HSE06+D3 predicts that SnHf₂S₄Se₂ (space group P3m1) (under an applied pressure of 2 GPa) has a calculated bandgap of 1.23 eV.
hybrid DFT (HSE06) gives BiMnAg (space group P4/nmm) a calculated bandgap of 0.00 eV.
v2-sregTM predicts that InLaCa₂Si (space group I4mm) ((001) in-plane biaxial strain of -1%) has a calculated bandgap of 0.00 eV.
PBEsol+DMFT gives HfTiNi2Si2 (space group Amm2) (+1.5% biaxial strain in the (001) plane) a calculated bandgap of 0.00 eV.
HISS predicts that Nb4Mn4Ni4Tl3Ga (space group P-43m) (on the lattice of Nb4Mn4Ni4Al3Ga) has a calculated bandgap of 0.00 eV.
hybrid DFT (HSE06) gives MnRb₃Cl₅ (space group I4/mcm) (lattice parameters set to Cs₃MnCl₅ values) a calculated bandgap of 5.11 eV.
hybrid DFT (HSE06) predicts that TaYGe (space group I4/mmm) has a calculated bandgap of 0.00 eV.
revM06 gives POF (space group P21) (+3.6% uniaxial strain along [001]) (remark: doubtful: the cell may not be fully relaxed) a calculated bandgap of 7.24 eV.
HSE12 gives Ni₅Nb₂Ta₂ (space group Immm) a calculated bandgap of 0.00 eV.
vdW-DF2 predicts that CsHS (space group P21/m) (on the lattice of CsHSe) has a calculated bandgap of 2.54 eV.
TPSSh gives SnAg₂S₂Te (space group Cmc2₁) a calculated bandgap of 1.00 eV.
When Sr3Al2O6 (Pa-3) is measured, the band gap is 6.3 eV. hybrid DFT (HSE06) predicts that Sr3Al2O6 (space group R-3c) has a calculated bandgap of 4.22 eV.